Relaxed structures from a DFT study of SiH2Cl adsorbed on Si-terminated MnP-type RhSi(011) (axes b < a < c) precovered with 4.4 PF3 per nm²

They can include metastable forms and reference structures, such as a clean host or a free molecule. Learned potentials proposed many of the starting structures, and made any amorphous part.

A slab (ClF21H2P7Rh48Si49), relaxed in rev-vdW-DF2 with the first 48 atoms held:
128
Lattice="13.2151 0 0 -5.5688 11.9845 0 0 0 22.5" pbc="T T F"
Si 12.645 1.027 6
Si 5.431 1.414 6
Si 7.949 4.023 6
Si 0.735 4.41 6
Si 3.253 7.019 6
Si 9.255 7.406 6
Si -1.443 10.016 6
Si 4.559 10.403 6
Rh 10.353 0.718 6.726
Rh 1.421 2.201 6.726
Rh 5.657 3.714 6.726
Rh 9.94 5.197 6.726
Rh 0.961 6.71 6.726
Rh 5.244 8.194 6.726
Rh -3.735 9.707 6.726
Rh 0.548 11.19 6.726
Rh 3.475 0.243 6.992
Rh 7.711 1.756 6.992
Rh -1.221 3.239 6.992
Rh 3.015 4.752 6.992
Rh 7.298 6.235 6.992
Rh -1.681 7.748 6.992
Rh 2.602 9.231 6.992
Rh 6.838 10.744 6.992
Si 3.701 2.543 7.718
Si 9.702 2.93 7.718
Si -0.995 5.539 7.718
Si 5.006 5.926 7.718
Si 7.524 8.535 7.718
Si 0.31 8.922 7.718
Si 2.828 11.531 7.718
Si -4.386 11.918 7.718
Si 0.161 2.173 8.795
Si 6.162 2.559 8.795
Si 8.68 5.169 8.795
Si 1.466 5.556 8.795
Si 3.984 8.165 8.795
Si -3.23 8.552 8.795
Si -0.712 11.161 8.795
Si 5.289 11.548 8.795
Rh 6.848 0.35 9.521
Rh 11.084 1.863 9.521
Rh 2.152 3.346 9.521
Rh 6.388 4.859 9.521
Rh -2.544 6.343 9.521
Rh 1.692 7.856 9.521
Rh 5.975 9.339 9.521
Rh -3.004 10.852 9.521
Rh 8.456 2.904 9.728
Rh -0.473 4.401 9.734
Rh 3.753 5.931 9.731
Rh 8.035 7.391 9.735
Rh -0.94 8.904 9.727
Rh 3.34 10.392 9.73
Rh 7.58 11.899 9.726
Rh 4.227 1.423 9.755
Si 4.416 3.732 10.399
Si 9.165 0.673 10.509
Si 10.414 4.093 10.51
Si -0.232 6.671 10.506
Si 5.723 7.092 10.518
Si 8.284 9.669 10.507
Si 1.019 10.074 10.508
Si 1.886 1.103 10.558
Si 5.569 0.362 11.605
Si 11.731 0.766 11.617
Si 7.064 3.763 11.595
Si 9.405 6.45 11.619
Si 2.317 6.731 11.633
Si 4.713 9.435 11.615
Si -2.372 9.761 11.627
Si 0.925 3.391 11.665
Rh 7.718 1.547 12.209
Rh -1.39 3.165 12.208
Rh 3.008 4.521 12.198
Rh 7.126 6.142 12.232
Rh -1.666 7.561 12.205
Rh 2.428 9.14 12.196
Rh 6.847 10.554 12.217
Rh 3.275 0.142 12.254
Rh 5.014 2.506 12.454
Rh 0.324 5.569 12.818
Rh 4.494 7.105 12.812
Rh 8.837 8.575 12.812
Rh 4.14 11.557 12.828
Rh 0.679 1.173 12.863
Rh 9.192 4.131 12.867
Si 5.246 4.856 12.897
Rh -0.198 10.121 12.857
Si 9.952 1.918 12.964
Si -2.009 5.341 12.951
Si 0.559 7.912 12.99
Si 6.506 8.325 12.972
Si -4.145 10.922 12.985
Si 1.825 11.314 12.982
Si 2.778 2.319 13.255
Si 5.445 2.158 14.703
P 0.015 1.044 14.988
P 8.736 4.04 15.042
P 0.349 5.147 15.005
P 4.011 6.926 14.982
P 8.991 8.107 14.984
P -0.692 10.155 15.026
P 4.219 10.98 14.979
H 5.904 0.871 15.295
F 11.722 1.263 15.437
F 3.233 9.862 15.514
Cl 3.377 2.241 15.553
H 5.955 3.261 15.554
F -0.698 4.132 15.616
F 9.929 6.983 15.586
F 2.588 7.23 15.607
F 8.312 2.659 15.704
F 7.658 4.96 15.744
F 4.244 5.52 15.687
F 5.522 10.449 15.694
F -1.758 11.128 15.668
F 1.608 4.644 15.808
F 7.673 7.712 15.772
F -1.157 8.831 15.753
F -5.301 11.668 15.763
F -0.021 6.365 15.938
F -3.804 9.281 15.95
F 9.382 0.095 16.035
F 9.922 4.331 16.038
F 4.876 7.758 16.005
F 0.504 10.485 16.01
F 0.65 1.966 16.099

A slab (ClF21H2P7Rh48Si49), relaxed in rev-vdW-DF2 with the first 48 atoms held:
128
Lattice="13.2151 0 0 -5.5688 11.9845 0 0 0 22.5" pbc="T T F"
Si 12.645 1.027 6
Si 5.431 1.414 6
Si 7.949 4.023 6
Si 0.735 4.41 6
Si 3.253 7.019 6
Si 9.255 7.406 6
Si -1.443 10.016 6
Si 4.559 10.403 6
Rh 10.353 0.718 6.726
Rh 1.421 2.201 6.726
Rh 5.657 3.714 6.726
Rh 9.94 5.197 6.726
Rh 0.961 6.71 6.726
Rh 5.244 8.194 6.726
Rh -3.735 9.707 6.726
Rh 0.548 11.19 6.726
Rh 3.475 0.243 6.992
Rh 7.711 1.756 6.992
Rh -1.221 3.239 6.992
Rh 3.015 4.752 6.992
Rh 7.298 6.235 6.992
Rh -1.681 7.748 6.992
Rh 2.602 9.231 6.992
Rh 6.838 10.744 6.992
Si 3.701 2.543 7.718
Si 9.702 2.93 7.718
Si -0.995 5.539 7.718
Si 5.006 5.926 7.718
Si 7.524 8.535 7.718
Si 0.31 8.922 7.718
Si 2.828 11.531 7.718
Si -4.386 11.918 7.718
Si 0.161 2.173 8.795
Si 6.162 2.559 8.795
Si 8.68 5.169 8.795
Si 1.466 5.556 8.795
Si 3.984 8.165 8.795
Si -3.23 8.552 8.795
Si -0.712 11.161 8.795
Si 5.289 11.548 8.795
Rh 6.848 0.35 9.521
Rh 11.084 1.863 9.521
Rh 2.152 3.346 9.521
Rh 6.388 4.859 9.521
Rh -2.544 6.343 9.521
Rh 1.692 7.856 9.521
Rh 5.975 9.339 9.521
Rh -3.004 10.852 9.521
Rh 4.212 1.403 9.73
Rh 8.454 2.909 9.726
Rh 3.76 5.909 9.732
Rh 8.044 7.395 9.734
Rh -0.941 8.926 9.73
Rh 3.336 10.385 9.736
Rh 7.579 11.9 9.727
Rh -0.466 4.419 9.751
Si -0.269 6.722 10.423
Si 9.159 0.678 10.511
Si 1.889 1.093 10.509
Si 4.467 3.671 10.497
Si 10.411 4.098 10.549
Si 5.721 7.09 10.503
Si 8.282 9.666 10.505
Si 1.026 10.086 10.511
Si 5.584 0.451 11.611
Si 11.708 0.771 11.62
Si 0.878 3.379 11.617
Si 7.048 3.757 11.617
Si 2.319 6.745 11.608
Si 4.692 9.439 11.616
Si -2.386 9.73 11.623
Si 9.437 6.396 11.655
Rh 3.292 0.159 12.201
Rh 7.729 1.561 12.215
Rh -1.416 3.144 12.246
Rh 3.021 4.526 12.19
Rh 7.127 6.159 12.21
Rh -1.692 7.531 12.187
Rh 2.412 9.132 12.232
Rh 6.834 10.548 12.198
Rh 0.305 5.526 12.502
Rh 0.657 1.13 12.847
Rh 5.015 2.567 12.812
Rh 4.472 7.104 12.826
Rh 8.826 8.565 12.82
Rh -0.213 10.12 12.805
Rh 4.141 11.562 12.831
Rh 9.205 4.152 12.859
Si 5.261 4.904 12.928
Si 9.955 1.924 12.996
Si 2.686 2.329 12.997
Si 0.529 7.871 12.985
Si 6.487 8.328 12.953
Si -4.156 10.906 12.968
Si 1.808 11.325 12.97
Si -1.96 5.347 13.221
Si 0.043 5.171 14.777
H -1.658 5.315 14.859
P -0.855 10.126 14.928
P 0.052 1.113 14.984
P 5.119 2.172 14.998
P 8.705 4.017 15.027
P 3.895 6.856 14.962
P 8.824 8.152 15.018
P 4.246 11.002 14.989
F 3.089 5.559 15.414
F 12.034 1.931 15.549
F -1.586 8.859 15.519
F -1.852 11.206 15.515
F 8.156 2.654 15.626
H 0.2 3.931 15.579
F 5.165 9.845 15.563
F 5.973 1.027 15.678
F 7.693 4.998 15.733
F 7.441 7.777 15.696
F 3.045 7.92 15.75
F 2.902 10.58 15.712
F 7.36 11.716 15.686
F 3.766 1.907 15.78
F 9.698 7.055 15.751
F 5.575 3.379 15.911
F 10.198 0.138 16.031
F 1.113 1.602 16.046
F 5.059 6.705 16.012
F -4.09 9.376 15.971
F 0.253 10.238 16.041
F 9.889 4.171 16.066
Cl 0.306 6.667 16.203

A slab (ClF21H2P7Rh48Si49), relaxed in rev-vdW-DF2 with the first 48 atoms held:
128
Lattice="13.2151 0 0 -5.5688 11.9845 0 0 0 22.5" pbc="T T F"
Si 12.645 1.027 6
Si 5.431 1.414 6
Si 7.949 4.023 6
Si 0.735 4.41 6
Si 3.253 7.019 6
Si 9.255 7.406 6
Si -1.443 10.016 6
Si 4.559 10.403 6
Rh 10.353 0.718 6.726
Rh 1.421 2.201 6.726
Rh 5.657 3.714 6.726
Rh 9.94 5.197 6.726
Rh 0.961 6.71 6.726
Rh 5.244 8.194 6.726
Rh -3.735 9.707 6.726
Rh 0.548 11.19 6.726
Rh 3.475 0.243 6.992
Rh 7.711 1.756 6.992
Rh -1.221 3.239 6.992
Rh 3.015 4.752 6.992
Rh 7.298 6.235 6.992
Rh -1.681 7.748 6.992
Rh 2.602 9.231 6.992
Rh 6.838 10.744 6.992
Si 3.701 2.543 7.718
Si 9.702 2.93 7.718
Si -0.995 5.539 7.718
Si 5.006 5.926 7.718
Si 7.524 8.535 7.718
Si 0.31 8.922 7.718
Si 2.828 11.531 7.718
Si -4.386 11.918 7.718
Si 0.161 2.173 8.795
Si 6.162 2.559 8.795
Si 8.68 5.169 8.795
Si 1.466 5.556 8.795
Si 3.984 8.165 8.795
Si -3.23 8.552 8.795
Si -0.712 11.161 8.795
Si 5.289 11.548 8.795
Rh 6.848 0.35 9.521
Rh 11.084 1.863 9.521
Rh 2.152 3.346 9.521
Rh 6.388 4.859 9.521
Rh -2.544 6.343 9.521
Rh 1.692 7.856 9.521
Rh 5.975 9.339 9.521
Rh -3.004 10.852 9.521
Rh 8.452 2.917 9.729
Rh -0.481 4.397 9.727
Rh 3.754 5.93 9.735
Rh 8.035 7.393 9.739
Rh -0.939 8.903 9.724
Rh 3.342 10.396 9.737
Rh 7.578 11.894 9.725
Rh 4.231 1.425 9.755
Si 4.431 3.736 10.434
Si 9.159 0.683 10.483
Si 1.891 1.09 10.539
Si 10.408 4.098 10.515
Si -0.234 6.668 10.507
Si 5.73 7.079 10.518
Si 8.283 9.668 10.504
Si 1.016 10.077 10.514
Si 5.58 0.37 11.611
Si 11.761 0.769 11.619
Si 0.904 3.452 11.632
Si 6.997 3.773 11.641
Si 9.389 6.426 11.622
Si 2.314 6.745 11.631
Si 4.715 9.423 11.613
Si -2.374 9.76 11.618
Rh 7.716 1.547 12.186
Rh -1.384 3.177 12.207
Rh 3.027 4.545 12.224
Rh 7.115 6.139 12.243
Rh -1.678 7.559 12.194
Rh 2.422 9.151 12.212
Rh 6.851 10.547 12.219
Rh 3.289 0.138 12.266
Rh 4.997 2.506 12.478
Rh 0.321 5.592 12.835
Rh 4.484 7.11 12.808
Rh 8.841 8.562 12.801
Rh 4.149 11.559 12.777
Rh 0.688 1.159 12.869
Si 9.951 1.92 12.877
Rh 9.189 4.128 12.874
Rh -0.206 10.139 12.861
Si 2.716 2.348 13.007
Si -2.012 5.338 12.969
Si 0.535 7.93 12.976
Si 6.512 8.315 12.975
Si -4.145 10.909 12.981
Si 1.831 11.324 12.996
Si 5.259 4.869 13.157
Si 5.01 2.233 14.792
P 3.891 7.244 14.932
P 0.392 5.239 15.038
P 9.045 8.045 14.957
P -0.718 10.225 15.021
P 4.371 11.235 14.961
P 0.333 1.073 15.072
P 8.898 3.795 15.071
Cl 5.583 4.295 15.449
H 3.719 2.239 15.545
F -3.12 7.009 15.531
F 2.924 8.366 15.49
H 5.928 1.354 15.57
F 8.037 2.574 15.614
F 5.257 10.11 15.633
F -1.831 11.191 15.604
F 3.201 6.024 15.659
F 7.782 7.513 15.748
F 10.495 0.488 15.773
F 10.213 3.392 15.839
F 1.316 4.188 15.773
F -0.951 4.881 15.791
F -1.129 8.917 15.81
F 7.498 11.714 15.76
F -0.59 2.082 15.85
F 0.705 6.514 15.923
F -3.852 9.246 15.934
F 3.079 11.043 15.852
F 1.621 1.26 15.973
F 5.053 7.434 15.983
F 0.44 10.669 16
F 8.417 4.886 16.103

A slab (ClF21H2P7Rh48Si49), relaxed in rev-vdW-DF2 with the first 48 atoms held:
128
Lattice="13.2151 0 0 -5.5688 11.9845 0 0 0 22.5" pbc="T T F"
Si 12.645 1.027 6
Si 5.431 1.414 6
Si 7.949 4.023 6
Si 0.735 4.41 6
Si 3.253 7.019 6
Si 9.255 7.406 6
Si -1.443 10.016 6
Si 4.559 10.403 6
Rh 10.353 0.718 6.726
Rh 1.421 2.201 6.726
Rh 5.657 3.714 6.726
Rh 9.94 5.197 6.726
Rh 0.961 6.71 6.726
Rh 5.244 8.194 6.726
Rh -3.735 9.707 6.726
Rh 0.548 11.19 6.726
Rh 3.475 0.243 6.992
Rh 7.711 1.756 6.992
Rh -1.221 3.239 6.992
Rh 3.015 4.752 6.992
Rh 7.298 6.235 6.992
Rh -1.681 7.748 6.992
Rh 2.602 9.231 6.992
Rh 6.838 10.744 6.992
Si 3.701 2.543 7.718
Si 9.702 2.93 7.718
Si -0.995 5.539 7.718
Si 5.006 5.926 7.718
Si 7.524 8.535 7.718
Si 0.31 8.922 7.718
Si 2.828 11.531 7.718
Si -4.386 11.918 7.718
Si 0.161 2.173 8.795
Si 6.162 2.559 8.795
Si 8.68 5.169 8.795
Si 1.466 5.556 8.795
Si 3.984 8.165 8.795
Si -3.23 8.552 8.795
Si -0.712 11.161 8.795
Si 5.289 11.548 8.795
Rh 6.848 0.35 9.521
Rh 11.084 1.863 9.521
Rh 2.152 3.346 9.521
Rh 6.388 4.859 9.521
Rh -2.544 6.343 9.521
Rh 1.692 7.856 9.521
Rh 5.975 9.339 9.521
Rh -3.004 10.852 9.521
Rh 4.213 1.403 9.731
Rh 8.456 2.914 9.731
Rh 3.761 5.908 9.737
Rh 8.042 7.397 9.734
Rh -0.941 8.92 9.723
Rh 3.337 10.387 9.725
Rh 7.58 11.902 9.73
Rh -0.469 4.416 9.752
Si -0.261 6.71 10.439
Si 9.162 0.677 10.51
Si 1.891 1.095 10.511
Si 4.463 3.672 10.508
Si 10.416 4.096 10.538
Si 5.72 7.091 10.5
Si 8.283 9.668 10.506
Si 1.02 10.091 10.505
Si 5.59 0.444 11.619
Si 11.714 0.776 11.624
Si 0.88 3.402 11.626
Si 7.022 3.747 11.614
Si 9.425 6.402 11.639
Si 2.311 6.735 11.607
Si 4.698 9.447 11.613
Si -2.377 9.738 11.62
Rh 3.301 0.153 12.206
Rh 7.729 1.554 12.21
Rh 3.023 4.531 12.214
Rh 7.118 6.156 12.209
Rh -1.698 7.541 12.17
Rh 2.417 9.142 12.195
Rh 6.84 10.55 12.205
Rh -1.418 3.152 12.253
Rh 0.295 5.539 12.575
Rh 0.671 1.129 12.838
Rh 5.02 2.566 12.823
Rh 9.182 4.144 12.816
Rh 4.464 7.111 12.809
Rh 8.827 8.559 12.821
Rh -0.203 10.108 12.819
Rh 4.147 11.568 12.833
Si 9.959 1.927 12.999
Si 2.69 2.331 12.984
Si 5.257 4.908 12.962
Si 0.532 7.868 12.956
Si 6.487 8.328 12.954
Si -4.143 10.898 12.966
Si 1.819 11.317 12.982
Si -2.003 5.375 13.191
Si -0.134 4.969 14.807
H -1.805 5.363 14.813
P 3.774 6.982 14.918
P 0.224 1.06 15.02
P 5.106 2.079 14.995
P 8.629 4.011 14.972
P 8.87 8.096 15.005
P -0.732 9.999 14.974
P 4.319 11.072 14.996
H -0.404 3.624 15.354
F 2.413 7.624 15.392
F 8.054 2.652 15.547
F 5.994 0.93 15.624
F 3.56 5.562 15.593
F -1.304 8.65 15.574
F 5.646 10.508 15.649
F 12.02 1.352 15.664
F 3.753 1.699 15.729
F 7.588 4.987 15.651
F 9.694 6.918 15.669
F 7.486 7.796 15.722
F 3.324 10.043 15.665
F -1.755 10.98 15.668
F -5.059 11.69 15.793
F 9.617 0.267 16.01
F 1.087 1.972 15.982
F 5.491 3.244 15.987
F 9.781 4.154 16.046
F 4.705 7.585 16.037
F -3.897 9.241 15.989
F 0.458 10.164 15.997
Cl 0.232 6.054 16.537

A slab (ClF21H2P7Rh48Si49), relaxed in rev-vdW-DF2 with the first 48 atoms held:
128
Lattice="13.2151 0 0 -5.5688 11.9845 0 0 0 22.5" pbc="T T F"
Si 12.645 1.027 6
Si 5.431 1.414 6
Si 7.949 4.023 6
Si 0.735 4.41 6
Si 3.253 7.019 6
Si 9.255 7.406 6
Si -1.443 10.016 6
Si 4.559 10.403 6
Rh 10.353 0.718 6.726
Rh 1.421 2.201 6.726
Rh 5.657 3.714 6.726
Rh 9.94 5.197 6.726
Rh 0.961 6.71 6.726
Rh 5.244 8.194 6.726
Rh -3.735 9.707 6.726
Rh 0.548 11.19 6.726
Rh 3.475 0.243 6.992
Rh 7.711 1.756 6.992
Rh -1.221 3.239 6.992
Rh 3.015 4.752 6.992
Rh 7.298 6.235 6.992
Rh -1.681 7.748 6.992
Rh 2.602 9.231 6.992
Rh 6.838 10.744 6.992
Si 3.701 2.543 7.718
Si 9.702 2.93 7.718
Si -0.995 5.539 7.718
Si 5.006 5.926 7.718
Si 7.524 8.535 7.718
Si 0.31 8.922 7.718
Si 2.828 11.531 7.718
Si -4.386 11.918 7.718
Si 0.161 2.173 8.795
Si 6.162 2.559 8.795
Si 8.68 5.169 8.795
Si 1.466 5.556 8.795
Si 3.984 8.165 8.795
Si -3.23 8.552 8.795
Si -0.712 11.161 8.795
Si 5.289 11.548 8.795
Rh 6.848 0.35 9.521
Rh 11.084 1.863 9.521
Rh 2.152 3.346 9.521
Rh 6.388 4.859 9.521
Rh -2.544 6.343 9.521
Rh 1.692 7.856 9.521
Rh 5.975 9.339 9.521
Rh -3.004 10.852 9.521
Rh 4.213 1.409 9.725
Rh 8.453 2.913 9.725
Rh -0.478 4.408 9.736
Rh 3.755 5.923 9.733
Rh 8.036 7.393 9.723
Rh -0.942 8.903 9.722
Rh 3.345 10.392 9.737
Rh 7.579 11.903 9.728
Si 9.158 0.681 10.512
Si 1.883 1.106 10.489
Si 4.457 3.684 10.506
Si 10.413 4.099 10.511
Si -0.21 6.684 10.53
Si 5.709 7.099 10.509
Si 8.279 9.666 10.507
Si 1.046 10.058 10.48
Si 5.582 0.479 11.605
Si 11.703 0.763 11.621
Si 0.887 3.444 11.61
Si 7.029 3.758 11.612
Si 9.419 6.462 11.622
Si 4.702 9.442 11.637
Si -2.411 9.724 11.595
Si 2.24 6.8 11.696
Rh 3.279 0.181 12.168
Rh 7.721 1.57 12.206
Rh -1.404 3.168 12.218
Rh 3.025 4.572 12.205
Rh 7.13 6.171 12.194
Rh -1.655 7.532 12.197
Rh 6.848 10.552 12.203
Rh 2.432 9.149 12.251
Rh -0.216 10.131 12.47
Rh 0.662 1.142 12.817
Rh 5.017 2.567 12.848
Rh 9.185 4.155 12.83
Rh 0.339 5.572 12.775
Rh 4.497 7.128 12.829
Rh 8.849 8.585 12.833
Rh 4.14 11.584 12.815
Si 5.258 4.909 12.942
Si 9.941 1.937 12.985
Si 2.692 2.347 12.959
Si -1.995 5.352 12.99
Si 6.523 8.338 12.981
Si -4.125 10.925 12.974
Si 1.788 11.311 12.954
Si 0.513 7.983 13.347
P 0.582 4.981 14.902
P 0.124 1.002 14.973
P 5.194 1.902 14.97
P 8.58 4.131 14.969
P 4.209 6.95 15.032
P 9.15 8.169 14.992
P 4.208 11.11 14.991
Cl -1.099 10.224 15.181
F 1.401 3.712 15.395
F 6.29 0.875 15.471
F 7.256 4.814 15.495
F -2.796 7.408 15.548
F 7.183 11.627 15.538
Si 0.151 8.556 15.624
F 5.079 9.959 15.64
F 3.949 1.211 15.658
F -0.902 1.981 15.668
F 8.396 2.746 15.72
F 3.871 5.544 15.688
F 2.845 10.755 15.726
F -0.709 4.743 15.792
F 8.086 7.358 15.828
F 1.275 5.997 15.912
F 5.496 7.23 15.898
F 3.219 7.836 15.883
F -4.014 9.428 15.948
F 10.173 0.295 15.976
F 1.287 1.123 16.028
F 9.578 4.773 16.01
F 5.414 3.002 16.077
H 1.253 9.136 16.421
H -0.66 7.662 16.487

A slab (F21P7Rh48Si48), relaxed in rev-vdW-DF2 with the first 48 atoms held:
124
Lattice="13.2151 0 0 -5.5688 11.9845 0 0 0 22.5" pbc="T T F"
Si 12.645 1.027 6
Si 5.431 1.414 6
Si 7.949 4.023 6
Si 0.735 4.41 6
Si 3.253 7.019 6
Si 9.255 7.406 6
Si -1.443 10.016 6
Si 4.559 10.403 6
Rh 10.353 0.718 6.726
Rh 1.421 2.201 6.726
Rh 5.657 3.714 6.726
Rh 9.94 5.197 6.726
Rh 0.961 6.71 6.726
Rh 5.244 8.194 6.726
Rh -3.735 9.707 6.726
Rh 0.548 11.19 6.726
Rh 3.475 0.243 6.992
Rh 7.711 1.756 6.992
Rh -1.221 3.239 6.992
Rh 3.015 4.752 6.992
Rh 7.298 6.235 6.992
Rh -1.681 7.748 6.992
Rh 2.602 9.231 6.992
Rh 6.838 10.744 6.992
Si 3.701 2.543 7.718
Si 9.702 2.93 7.718
Si -0.995 5.539 7.718
Si 5.006 5.926 7.718
Si 7.524 8.535 7.718
Si 0.31 8.922 7.718
Si 2.828 11.531 7.718
Si -4.386 11.918 7.718
Si 0.161 2.173 8.795
Si 6.162 2.559 8.795
Si 8.68 5.169 8.795
Si 1.466 5.556 8.795
Si 3.984 8.165 8.795
Si -3.23 8.552 8.795
Si -0.712 11.161 8.795
Si 5.289 11.548 8.795
Rh 6.848 0.35 9.521
Rh 11.084 1.863 9.521
Rh 2.152 3.346 9.521
Rh 6.388 4.859 9.521
Rh -2.544 6.343 9.521
Rh 1.692 7.856 9.521
Rh 5.975 9.339 9.521
Rh -3.004 10.852 9.521
Rh 4.212 1.403 9.723
Rh 8.458 2.915 9.724
Rh -0.478 4.4 9.732
Rh 3.749 5.915 9.738
Rh 8.036 7.397 9.733
Rh -0.941 8.897 9.726
Rh 3.342 10.39 9.735
Rh 7.581 11.904 9.735
Si 9.172 0.677 10.5
Si 1.892 1.109 10.516
Si 4.422 3.704 10.464
Si 10.416 4.096 10.51
Si -0.229 6.673 10.53
Si 5.712 7.095 10.524
Si 8.279 9.671 10.505
Si 1.016 10.08 10.519
Si 5.603 0.445 11.605
Si 11.722 0.769 11.625
Si 0.912 3.462 11.645
Si 7.041 3.774 11.598
Si 9.413 6.449 11.609
Si 2.308 6.78 11.649
Si 4.722 9.438 11.63
Si -2.342 9.764 11.615
Rh 3.307 0.174 12.223
Rh 7.752 1.567 12.182
Rh -1.392 3.184 12.22
Rh 7.128 6.168 12.225
Rh -1.662 7.577 12.235
Rh 2.431 9.171 12.237
Rh 6.856 10.546 12.231
Rh 3.006 4.586 12.276
Rh 5.02 2.615 12.466
Rh 0.678 1.157 12.791
Rh 9.17 4.141 12.838
Rh 0.321 5.611 12.845
Rh 4.498 7.141 12.824
Rh 8.864 8.571 12.811
Rh 4.172 11.582 12.832
Rh -0.187 10.194 12.854
Si -4.128 10.917 12.946
Si 9.96 1.945 12.986
Si 2.748 2.345 13.018
Si 5.268 4.897 12.981
Si -2.015 5.347 12.981
Si 6.532 8.334 13.013
Si 1.851 11.36 12.955
Si 0.537 7.971 13.052
P 8.38 4.025 14.923
P 9.264 8.042 14.93
P 0.244 1.069 14.979
P 0.392 5.187 15.032
P 4.046 7.064 15.004
P -0.596 10.742 14.985
P 4.249 11.174 15.019
F 7.387 2.864 15.331
F 9.921 6.682 15.43
F 0.383 11.88 15.518
F 12.061 1.405 15.637
F 7.561 5.205 15.591
F 2.636 7.402 15.64
F -1.919 11.39 15.564
F -0.62 4.159 15.69
F 3.218 10.169 15.686
F 1.691 4.713 15.79
F 4.309 5.712 15.793
F -3.01 8.996 15.762
F 5.541 10.685 15.78
F -5.057 11.692 15.756
F 9.474 0.429 15.94
F 1.147 1.971 15.914
F 4.931 7.977 15.943
F 8.045 8.055 15.939
F 0.028 6.414 15.963
F 9.437 3.822 16.078
F -0.322 9.702 16.141
